Ga4AsSb3 (P-43m)
functional: r2SCAN
formation energy: -0.27 eV/atom

Ge2SSe, sheet
functional: HSE06@PBE
ionization potential: 4.91 eV

PtGe3Se3Te (P4/mmm), -1% uniaxial strain parallel to [110]
functional: r2SCAN
lattice constant a: 5.583 Å
lattice constant c: 5.502 Å
density: 7.530 g/cm³
mean distance to the nearest neighbour: 2.751 Å
shortest distance from Pt to its first shell of neighbours: 2.751 Å
longest distance from Pt to its first shell of neighbours: 2.791 Å

Li2O (Fm-3m), -1% biaxial strain in the (111) plane
functional: rigid-ion Morse (force field)
energy relative to the unstrained cell: 1.244 meV/atom
mean in-plane stress, positive in tension: -2.457 GPa

Li4GeCS6 (Cm)
functional: PBE+D3(BJ)
remark: doubtful: it includes the strain energy of another functional's geometry
formation energy: -0.74 eV/atom

PbGe (I-4m2)
functional: PW91
density of states within about 0.2 eV of the Fermi level: 0.546 states/eV per atom
mean Fermi velocity: 11.22 10⁵ m/s

LaZn2SbO6 (R-3)
functional: GW (G₀W₀@PBEsol)
computed smallest direct gap: 4.580 eV

InScSi2O7 (C2)
functional: LDA
computed band gap: 3.33 eV